DFT results

When the band of the symmetric Si-H stretch of SiH2 bonded to two Si (one mode per cell) at the reacting site after the step Si2H6(g) → Si2H5* + H* (at the two atoms of one dimer (bare Si and bare Si)) on otherwise hydrogen-saturated 2×1 silicon (001) surface (in-plane cell area of 2.4 nm²) is calculated with rev-vdW-DF2 (remark: the product may have lower forms), the avg. bond length (stretching bonds) is 1.503 Å. We ran r2SCAN+rVV10 on the band of the antisymmetric C-H stretch of CH3 bonded to N (the 3rd highest in wavenumber of 3 such; 2 modes per cell) at the reacting site after the step O-H* + Mo(NtBu)2(NMe2)2 → O-Mo(NtBu)2(NMe2)* + HNMe2 on α-cristobalite SiO2(101) with 4.9 single silanols per nm² (1.6 nm² cell) (remark: the product may have lower forms) and found that its avg. bond length (stretching bonds) is 1.098 Å and its Cartesian interatomic force constant along the bond is 28.4 eV/Å². We ran rev-vdW-DF2 on the band of the Ru-C stretch of CH bonded to two C and Ru (mixed with the Ru-N stretch of NH bonded to C and Ru; the lower in wavenumber of 2 such; one mode per cell) at the reacting site after the step aniline → NHPh* + H* (aniline dissociates at a bond to H) on bare (0001)-oriented Ru (in-plane cell area of 1.0 nm²) (remark: the product may have lower forms) and found that its avg. bond length (stretching bonds) is 2.167 Å. We ran rev-vdW-DF2 on the band of the symmetric N-H stretch of weakly hydrogen-bonded NH2 bonded to Si (4 modes per cell) at the reacting site before the step N-H* + Hf(MeCp)2Me(OMe) → N-Hf(MeCp)2(OMe)* + CH4 on (0001) face of beta-Si₃N₄ carrying 6.0 NH₂ sites and 6.0 NH sites per nm² (in-plane cell area of 1.5 nm²) and found that its avg. bond length (stretching bonds) is 1.021 Å. We ran rev-vdW-DF2 on the band of the antisymmetric C-H stretch of CH3 bonded to Si (4 modes per cell) at the reacting site after the step O-H* + SiMe2(NMe2)2 → O-SiMe2(NMe2)* + HNMe2 on hydroxylated α-Al2O3(0001), with 15.3 bridging OH per nm² (1.4 nm² cell) (remark: the product may have lower forms) and found that its avg. bond length (stretching bonds) is 1.103 Å. We ran PBEsol on the band of the O-H stretch of hydrogen-bonded OH bonded to two Hf (the higher in wavenumber of 2 such; one mode per cell) at the reacting site after the step O-H* + WF6 → O-WF5* + HF on hydroxylated monoclinic HfO2(-111), with 2.3 terminal OH and 2.3 bridging OH per nm² (1.3 nm² cell) (remark: the product may have lower forms) and found that its avg. bond length (stretching bonds) is 0.991 Å. We ran r2SCAN+rVV10 on the band of the Ge-O stretch of O bonded to Ge and Hf (mixed with the Hf-O stretch of O bonded to Ge and Hf; motion of the slab's own bonds; the lower in wavenumber of 2 such; one mode per cell) at the reacting site after the step O-H* + Hf(NMe2)4 → O-Hf(NMe2)3* + HNMe2 on (OH + H)/Ge(100)-(2×1) with one pair on every dimer and all pairs oriented alike along the row (in-plane cell area of 1.3 nm²) (remark: the product may have lower forms) and found that its avg. bond length (stretching bonds) is 1.773 Å, its Cartesian interatomic force constant along the bond is 19.3 eV/Å² and its relative contribution of the named vibration to the band is 27 %. When the band of the O-H stretch of OH bonded to Al (2 modes per cell) on OH/H₂O-terminated AlN(0001) (3:1 ratio, all surface Al atoms capped) (in-plane cell area of 1.0 nm²) is calculated with PBEsol (remark: the slab has an unscreened polarization field), the avg. bond length (stretching bonds) is 0.973 Å.